Simulation summary

Mo 6-atom cluster on α-cristobalite SiO2(101) with 4.9 F per square nanometre (no reaction with the surface) was studied in HSE06+D3(BJ)//r2SCAN+rVV10 (remark: the same calculation in r2SCAN+rVV10 missed its lab check; rests on an intact structure that is metastable against reacting with the surface; the flat form isn't level), where its energy of the heaped or upright form less the flat-lying form equals -2.84 eV.

Within RPBE, adsorbed Zn cluster of size n = 4 on Ru(0001) (no reaction with the surface) (remark: the same calculation in r2SCAN+rVV10 missed its lab check; a larger cell may hold a lower, longer shape) is found to have an energy of the heaped or upright form less the flat-lying form of 0.75 eV.

W_2 adsorbed on F-for-N substituted TiN(111) (the next N layer fully replaced by F) (no reaction with the surface) was studied in r2SCAN+rVV10 (remark: this method missed its lab check; rests on an intact structure that is metastable against reacting with the surface; an idealized termination; the flat form isn't level), where its energy of the heaped or upright form less the flat-lying form equals 0.02 eV.

4-atom Co cluster on the clean buckled-dimer Si(100)-p(2×2) surface (no reaction with the surface) was studied in rev-vdW-DF2 (remark: the same calculation in r2SCAN+rVV10 missed its lab check; an atom lies within the surface; may include a change of the surface itself; rests on an intact structure that is metastable against reacting with the surface; its magnetic state differs between methods; the flat form isn't level), where its energy of the heaped or upright form less the flat-lying form equals 1.55 eV.

Within DFT (PBEsol), iridium cluster (n = 2) on a monolayer MoS2 support (no reaction with the surface) (remark: the same calculation in r2SCAN+rVV10 missed its lab check; rests on an intact structure that is metastable against reacting with the surface) is found to have an energy of the heaped or upright form less the flat-lying form of 1.33 eV.

cluster of 5 Ir atoms on Ir(111) (no reaction with the surface) was studied in DFT (PBEsol) (remark: the same calculation in r2SCAN+rVV10 missed its lab check), where its energy of the heaped or upright form less the flat-lying form equals 0.70 eV.

a 6-atom Pt cluster on monolayer WS2 (unreacted with the surface) was studied in HSE06+D3(BJ)//r2SCAN+rVV10 (remark: the same calculation in r2SCAN+rVV10 missed its lab check; the program warned about an electronic state), where its energy of the heaped or upright form less the flat-lying form equals -1.20 eV.

the Cu_2 cluster on fluorinated α-Al2O3(0001) (15.3 bridging F/nm²) (no reaction with the surface) was studied in HSE06+D3(BJ)//r2SCAN+rVV10 (remark: the same calculation in r2SCAN+rVV10 missed its lab check), where its energy of the heaped or upright form less the flat-lying form equals -0.02 eV.